Calculated properties

BLYP run on TiNbWN3 in Cm finished: calculated bandgap energy = 0.0 eV
DFT-r2SCAN run on K2HfCl4Br2 in No. 87 finished: calculated bandgap energy = 4.2 eV
r²SCAN+rVV10 run on SnS (tin monosulfide) in No. 36 finished: calculated bandgap energy = 1.1 eV [lab value: SnS (Pnma): band gap = 1.1 eV]
DFT-HSE06 run on TaNb3As2P2 in No. 8, (001) biaxial strain, ε = -2.4% finished: calculated bandgap energy = 0.0 eV